With PET-OMat-S+D3(BJ) (machine-learned potential), we obtain for Be2SnGeP4 in I-4 (-1.5% biaxial strain in the (001) plane, other dimensions held) a min. optical phonon freq. at Γ (imag. as negative) of 112.5 cm-1. With DFT-HSE06, we obtain for orthorhombic molybdenum diphosphide (MoP₂) in Cmc2₁ (-0.5% [100] uniaxial strain) a min. optical phonon freq. at Γ (imag. as negative) of 225.0 cm-1. Calculations on trigonal aluminum carbide Al₂C in P3̄m1 (at the lattice parameters of Al₂B) with PET-OMat-S (machine-learned potential) yield a min. optical phonon freq. at Γ (imag. as negative) of -303.6 cm-1. With optB88-vdW, we obtain for SrPbP in P4/nmm (at 4.5 GPa) a min. optical phonon freq. at Γ (imag. as negative) of 37.03 cm-1. Calculations on trigonal RbLiGeF₆ in P312 (+3.6% shear, axes [0001] and [11̄00]) with DFT-PBEsol yield a min. optical phonon freq. at Γ (imag. as negative) of 56.89 cm-1, an orientationally averaged electronic relative permittivity ε_r,∞ of 1.938 and a polarization-averaged long-wavelength refractive index of 1.392. Calculations on rhombohedral HgGeF₆ in R3̄ with PBEsol+D3 yield a min. optical phonon freq. at Γ (imag. as negative) of 92.20 cm-1. Calculations on cubic Co-Fe compound CoFe₇ in Fm3̄m with DFT-r2SCAN (remark: doubtful) yield a min. optical phonon freq. at Γ (imag. as negative) of 98.93 cm-1. Calculations on tetragonal Y-Ag-Ga compound Y₃Ag₂Ga in P4/mmm with PET-OMat-S (machine-learned potential) yield a min. optical phonon freq. at Γ (imag. as negative) of 65.22 cm-1. With DFT-PBEsol, we obtain for Hf2MoSiC4 in P3m1 a min. optical phonon freq. at Γ (imag. as negative) of 26.08 cm-1. Calculations on CaTiPt2Al in I-4m2 with DFT-HSE06 yield a min. optical phonon freq. at Γ (imag. as negative) of 106.0 cm-1. With GFN1-xTB (tight binding), we obtain for hexagonal zirconium sulfide Zr₂S in P6₃/mmc a min. optical phonon freq. at Γ (imag. as negative) of 40.54 cm-1. Calculations on rhombohedral CdGaSbTe in R3m (+0.75% biaxial strain parallel to (0001)) with DFT (LDA) yield a min. optical phonon freq. at Γ (imag. as negative) of 34.42 cm-1. With DFT-r2SCAN, we obtain for monoclinic Ga₅N₄Sb in Cm a min. optical phonon freq. at Γ (imag. as negative) of 57.33 cm-1. With DFT-r2SCAN, we obtain for hexagonal Cd₃SeTe₂ in P6₃mc a min. optical phonon freq. at Γ (imag. as negative) of 18.73 cm-1, a lattice thermal conductivity at 300 K, averaged over x, y and z of 3.947 W/m·K, an in-plane (⊥ c) lattice thermal conductivity at 300 K of 4.116 W/m·K, a lattice thermal conductivity parallel to c (300 K) of 3.611 W/m·K and a κ_l,avg (300 K, no isotope scattering) of 4.000 W/m·K. Calculations on tetragonal Ba-Rh-Ir-Ga compound BaRhIrGa₂ in I4̄m2 with PET-OMat-S (machine-learned potential) yield a min. optical phonon freq. at Γ (imag. as negative) of 84.63 cm-1. Calculations on Si5Sn in I-4m2 with PET-MAD-S 1.6 (machine-learned potential) yield a min. optical phonon freq. at Γ (imag. as negative) of 95.62 cm-1.